crystal; space group; system; theory; remark; result
amorphous In-Ga-O with In:Ga = 1:2; -; O atom (neighbours Ga at 1.89 Å (which has 5 O), In at 2.06 Å (5 O), In at 2.13 Å (5 O)), defect-free, quenched sample 5, 1 eV broadening, energy scale calibrated to ZnO's measured peak; r2SCAN with half a core hole; "such values missed their lab check; a learned potential made the glass"; "O K-edge absorption onset at a cross section of 0.25 Mb 531.83 eV; centre of gravity of the oxygen K-edge X-ray absorption spectrum over 528–548 eV 538.63 eV; position of the 1st of 2 absorption peaks at the O K edge 536.2 eV; O K-edge absorption peak energy (2nd of 2 peaks) 538.7 eV"
hydroxyl-terminated α-Al2O3(0001) at a bridging OH coverage of 15.3 nm⁻²; -; "surface O atom (bonded to H and Al, and to Ga of the adsorbate; donating 2 H bonds to O; 0.2 Å above the adsorbate-free surface's top heavy atom) beside intact adsorbed GaBr3, coverage 0.73 per nm²"; r2SCAN+rVV10; -; "bonded O–H distance 0.99 Å; bonded O–Al distance 1.94 Å; d(O–Ga_ads) 1.92 Å; minimum hydrogen–acceptor distance in hydrogen bonds donated to oxygen 1.94 Å"
the gas-phase ion-pair formation e⁻ + TiCl(NMe2) → TiCl⁻ + NMe2⁺ (rearranged) + e⁻; -; -; PBE0-D3(BJ)//ωB97X-D3(BJ); not checked against measurements; thermochemical onset at 0 K 8.38 eV
non-centrosymmetric orthorhombic ZrO2 (Pca2_1) with a cation-site Al fraction of 12.5%, a compensating O-site vacancy fraction of 3.12% and dopant clustering on adjacent sites; -; stress-free, Zr28Al4O62 cell; DFT-LDA; not checked against measurements; ⟨ε_∞⟩ 5.25
Zr interstitial in a-HfO2; -; charge +4, mean over cells' lowest sites; r²SCAN; a learned potential made the glass; "Bader charge of Zr 2.66 e; total spin moment of the cell 0.0 μ_B"
Ru; P63/mmc; Ta-O pair (Ta on Ru's site and interstitial O), 96-site supercell, 3.13 Å apart, sharing 2 host neighbours, O beside 4 Ru; RPBE on rescaled r2SCAN geometries; "not checked against measurements; may not be converged with the k-mesh"; E_b (positive if bound) -0.017 eV
Mg-substituted polar orthorhombic ZrO2 with Mg on 3.12% of cation sites, having compensating vacancies on 1.56% and uncompensated vacancies on 3.12% of its O sites; -; stress-free, one quasi-random Zr31MgO61 cell, uniform polarization reversal through the tetragonal structure; r2SCAN+rVV10; not checked against measurements; "polarization switching barrier 42.5 meV per formula unit; ΔE between final and initial polarization states, E_final − E_initial, with dopants kept on their original sites 19.9 meV per formula unit; half of the polarisation reversal 2P_s along the c-axis 49.7 μC cm⁻²"
elementary step RuF5* + H* → RuF4* + HF* on Al/Ru-terminated RuAl(110); -; -; r2SCAN+rVV10//rev-vdW-DF2; "this method puts whole depositions too far uphill; the energy of spin polarization is rev-vdW-DF2's; the slab's lower magnetic state isn't used"; ΔE of reaction with adsorbates at infinite separation 0.42 eV
transition state of the gas-phase ligand exchange Ir(Me-amd)(CO)2 + Si2H6 → IrH(CO)2 + CH3NC(CH3)N(CH3)SiH2SiH3; -; "singlet path, step 2 of 2; Me-amd: N,N'-dimethylacetamidinate"; ωB97X-D3(BJ); -; "d(Ir–N) for the bond broken by the reaction 2.09 Å; Ir-N Mayer bond order (bond broken by the reaction) 0.52; d(Si–H) for the bond broken by the reaction 2.05 Å; Si-H Mayer bond order (bond broken by the reaction) 0.22; r_Ir–H (bond formed during the reaction) 1.65 Å; Ir-H Mayer bond order (bond formed by the reaction) 0.65"
Na at the coincidence interface of Cu(111) with β-Si3N4(0001); -; one solute atom per 0.50 nm², matched at 9:1 surface cells, rotated by 0°, Si3N4 strained by -0.3% and -0.3%; r²SCAN; "not checked against measurements; an idealized interface, with no sites tried inside the Si3N4; may not be fully relaxed; the conductor would break within itself first; the fracture surfaces are metastable"; free-surface segregation energy of a solute from a substitutional site in bulk Cu to the Cu fracture surface (negative if bound) -2.96 eV
β-Si3N4(0001) terminated with 6.0 NH2 and 6.0 NH groups per nm²; -; "reaction N-SiH(NMe2)2* + NH3 + NH3 → N-SiH(NH2)(NMe2)* + HNMe2 + NH3 (co-reactant's ligand exchange; following N-H* + SiH(NMe2)3 → N-SiH(NMe2)2* + HNMe2; the grafted Si is bonded to one NH of the surface), 1.50 nm² cell"; HSE06-D3(BJ)//r2SCAN+rVV10 with a CCSD(T) cluster correction; not checked against measurements; "joint adsorption energy of both molecules before reaction, negative if bound -0.66 eV; energy of reaction ΔE_r (reactants and products both separated) 0.29 eV; energy of the adsorbed products relative to the separated reactants, prior to desorption -0.41 eV; desorption energy of both gaseous products 0.69 eV"
InAlP2; P-4m2; Sr on Al's site; HSE; not checked against measurements; "ZPL of the conduction-band-to-defect transition (initial charge state 0) 1.92 eV; d_FC (electron capture, initial charge state 0) 0.29 eV; ⟨ħω⟩ (e⁻ capture, initial q = 0) 28 meV; configuration-coordinate crossing-point barrier for electron capture by the 0 charge state 2.31 eV; photoluminescence peak energy for radiative recombination of a conduction-band electron with the defect in charge state 0 1.63 eV; 300 K emission peak width (FWHM) for capture of a CBM electron by the 0 charge state 0.30 eV"
reaction Mo((CH3)3CN)2Cl2* → Mo((CH3)3CN)Cl2* + (CH3)3CN* on Mo(110) precovered with 9.1 CO per nm²; -; 1.75 nm² cell; harmonic transition-state theory on RPBE//rev-vdW-DF2; "the barrier may be far too high, as the path may not begin at the reactant's lowest pose; the surface itself rearranges; the layer rearranges into a higher form than its reference, and a lower one may exist; any barrier to entering the layer is left out; only an estimate, as no saddle converged; may be too fast, as any rise to the separated fragments isn't counted"; log10(reaction probability per collision from the gas) at 300 °C, site blocking by the layer ignored -37.7
diamond cubic Si; Fd-3m; Sb on a lattice site neighboring Te on a lattice site, in its lowest form at each charge; r²SCAN; -; "(+1/0) thermodynamic transition level above the valence band edge 0.69 eV; pressure coefficient of the energy separation from the VBM up to the (+1/0) level -12 meV/GPa; linear pressure coefficient of E_CBM − ε(+1/0) -6 meV/GPa"
the reaction SiH4* → SiH3* + H* on Ni/Si-terminated NiSi(111) precovered with 1.3 iPr-amd per nm²; -; 1.54 nm² cell, iPr-amd: N,N'-diisopropylacetamidinate; RPBE//rev-vdW-DF2; "an adsorbed state may be short-lived; no saddle was found on the path; the reactant is unbound in this method, so this means little"; barrier along the proposed path, relative to the adsorbed reactant 0.90 eV
TiC; Fm-3m; vacancy-assisted Sb migration, on C's site, paired with a vacancy of C; optB86b-vdW on r2SCAN geometries; not checked against measurements; vacancy–solute binding energy, positive for attraction 0.18 eV
lanthanum in place of an ruthenium atom in amorphous Ru70Ta30; -; mean over sites; RPBE on r2SCAN geometries; "not checked against measurements; a learned potential made the glass"; substitutional defect formation energy (bulk La and bulk Ru reservoirs) 1.84 eV
a single Sn adatom on bare wurtzite ZnO(10-10); -; -; HSE06//r2SCAN+rVV10; "the same calculation in r2SCAN+rVV10 missed its lab check on barriers; the adatom is metastable, as it's lower once it enters or rearranges the surface; assumes that the spin changes freely along the path"; "E_d (hopping, easiest direction) 0.425 eV; activation energy for adatom hopping in the second easiest direction 1.374 eV"
amorphous oxide with a metal composition of In:Ga:Zn = 1:4:1; -; "Ga atom (bonded to 4 O; 2.54 Å from the defect) at interstitial H (charge -1; as a hydroxyl; nearest metals Ga at 2.5 Å, Zn at 2.5 Å, Ga at 2.5 Å, Ga at 2.5 Å and Ga at 2.7 Å)"; HSE06 on r2SCAN geometries; "such values missed their lab check; a learned potential made the glass; metals trap two of the electrons, and in HSE06 such forms are almost never as stable as charge +1; includes a lasting rearrangement of the glass"; gallium-71 quadrupolar coupling C_Q 14.6 MHz
OH-terminated α-cristobalite SiO2(101) with 4.9 single Si-OH groups per nm²; -; those unreacted O-H bonds that were held in place (1 per cell) around the step Hf-O-H* + TiCl4 → Hf-O-TiCl3* + HCl (earlier: HfCl4 binds at O-H and loses Cl as HCl, then H2O replaces the grafted group's Cl with OH, releasing HCl (three times)), 1.6 nm² cell; finite-field PBEsol; "not checked against measurements; the product may have lower forms; each bond is taken as a local mode"; summed IR stretch intensity (after the step, E ⊥ surface) 16 km/mol
RuSi; Pm-3m; freestanding nanowire (growth direction [111], diameter 0.87 nm), 24 atoms per repeat, as Ru12Si12; r²SCAN; -; "average bond length change upon relaxation from the ideal cut -1.8 %; maximum transverse internuclear separation d_max in the wire 6.9 Å"
AlH(CH3)2(ads) → Al(CH3)2(ads) + H(ads) on Al-terminated Al3Ta(110), CH3O-precovered at 8.6 nm⁻²; -; 1.4 nm² cell; harmonic transition-state theory on r2SCAN+rVV10//rev-vdW-DF2; "the same calculation in rev-vdW-DF2 missed its lab check on clean surfaces' barriers; the surface itself rearranges; the layer rearranges into a higher form than its reference, and a lower one may exist; an adsorbed state may be short-lived; the layer has a lower arrangement that the search missed; the barrier may be too low, as DFT didn't follow the whole path"; "log10 k_fwd (s⁻¹) at 200 °C 7.0; log10 k_fwd (s⁻¹) at 300 °C 7.9; log10 k_fwd (s⁻¹) at 400 °C 8.6"
reaction of gaseous Mo(CH2CHCH2)Cp(CO)2 with TiCl4 to give MoCpCl(CO)2 and Ti(CH2CHCH2)Cl3; -; -; ωB97M-V//ωB97X-D3(BJ); not checked against measurements; enthalpy change at 298 K from the separated reactants to the singlet activated complex of step 2 of 2 130.8 kJ/mol
a shorted capacitor of polar (Pca21) Hf0.5Zr0.5O2 (001) between N-ended TiN(111) electrodes; -; 8 cation planes thick, ordered alloy, rock-salt TiN strained to fit the film, abrupt single-domain model, polarization counted from cubic fluorite, with 1/2 O added for each outermost cation at its top interface, at the bottom electrode; RPBE on r2SCAN+rVV10 geometries; "the same calculation in r2SCAN+rVV10 missed its lab check; an electrode reconstructed; includes any change in the interface's bonding"; n-type SBH difference between polarization states (away from minus toward the electrode) -2.05 eV